## CePt in Cmcm
MACE-MPA-0 (a learned potential that was trained on PBE), at its own relaxed structure and not DFT's results
formation energy: -1.08 eV per atom
measured: formation enthalpy -207.6 kJ/mol, or -1.076 eV/atom (298 K, high temperature calorimetry)